We ran r2SCAN meta-GGA on orthorhombic bismuth triborate (non-spin-polarized) and found that its density ρ is 6.30 g/cc and its atomisation energy per atom is 6.09 eV per atom. In the lab, BiB3O6 (C2) shows a density of 4.896 g/cm³.
We ran r2SCAN meta-GGA on YBiGaAlO6 (space group P21) and found that its density ρ is 7.45 g/cc, its energy above the convex hull of competing phases is 68 meV per atom and its atomisation energy per atom is 5.61 eV per atom.
When V3AlC2 (space group P63/mmc) is calculated with r2SCAN meta-GGA, the density ρ is 5.19 g/cc, the energy above the convex hull of competing phases is 4 meV per atom, the atomisation energy per atom is 6.08 eV per atom and the DOS(EF) is 0.49 per eV per atom.
We ran r2SCAN meta-GGA on Pt2HfO6 (space group Cmmm) and found that its density ρ is 10.68 g/cc, its energy above the convex hull of competing phases is 57 meV per atom and its atomisation energy per atom is 5.49 eV per atom.
When Y6TaO12 (space group R-3) is calculated with r2SCAN meta-GGA, the density ρ is 5.85 g/cc, the energy above the convex hull of competing phases is 25 meV per atom, the atomisation energy per atom is 7.17 eV per atom and the DOS(EF) is 0.45 per eV per atom.
We ran r2SCAN meta-GGA on AgGaGeSiP4 (space group I-4) and found that its density ρ is 4.16 g/cc, its energy above the convex hull of competing phases is 9 meV per atom and its atomisation energy per atom is 3.68 eV per atom.
We ran r2SCAN meta-GGA on MnOs3 (space group P63/mmc) and found that its density ρ is 19.13 g/cc, its energy above the convex hull of competing phases is 91 meV per atom, its atomisation energy per atom is 6.86 eV per atom and its DOS(EF) is 0.95 per eV per atom.
When LiAuGe2Cl6 (space group R-3) is calculated with r2SCAN meta-GGA, the density ρ is 3.34 g/cc and the atomisation energy per atom is 3.12 eV per atom.
When Mg4ZnTi15N20 (space group P4/m) is calculated with r2SCAN meta-GGA, the density ρ is 5.08 g/cc, the energy above the convex hull of competing phases is 21 meV per atom, the atomisation energy per atom is 6.06 eV per atom and the DOS(EF) is 0.23 per eV per atom.
We ran r2SCAN+U on MgMnVF6 (space group P42nm) and found that its density ρ is 3.71 g/cc and its energy above the convex hull of competing phases is 5 meV per atom.
When Sc6Fe17Ga6As (space group Fm-3m) is calculated with r2SCAN meta-GGA, the density ρ is 6.45 g/cc, the energy above the convex hull of competing phases is 107 meV per atom, the atomisation energy per atom is 4.36 eV per atom and the DOS(EF) is 0.75 per eV per atom.
We ran r2SCAN+rVV10 on MgCd2P2 (space group P-3m1) and found that its density ρ is 5.08 g/cc, its energy above the convex hull of competing phases is 42 meV per atom and its atomisation energy per atom is 2.62 eV per atom.